## Ge(100)-(2×1) surface with all dimers doubly occupied by H (one per dimer atom), recoil ejection of Ge from the surface, Ge kicked along the outward surface normal with 10.96 eV, bonded by 4 Ge-Ge bonds, 2.72 Å beneath the topmost atom, 1.28 nm² supercell, T = 0 K, single trajectory
r2SCAN molecular dynamics results
pull-back force on Ge at 9.8 fs: 4.35 eV/Å
pull-back force on Ge at 21.07 fs: 3.76 eV/Å
pull-back force on Ge at 33.42 fs: 1.61 eV/Å
pull-back force on Ge at 46.62 fs: 1.22 eV/Å
pull-back force on Ge at 59.82 fs: 1.47 eV/Å
pull-back force on Ge at 73.02 fs: 1.69 eV/Å